BaCu9Ge4 (space group I4/mcm, no. 140) by DFT (r2SCAN) => principal component of the electric field gradient at the barium site -2.12 ×10²¹ V/m², electric field gradient asymmetry η at the barium nucleus 0.00, magnitude of the Ba quadrupole coupling constant 12.1 MHz, highest-frequency Ba NQR line 6.05 MHz, principal component of the electric field gradient at the germanium site 6.35 ×10²¹ V/m², electric field gradient asymmetry η at the germanium nucleus 0.44
SrIrPdGa2 (space group P4/nmm, no. 129) by DFT (r2SCAN) => average QTAIM charge of Sr 1.42 e, average QTAIM charge of Ir -1.01 e, average QTAIM charge of Pd -1.03 e, average QTAIM charge of Ga 0.32 e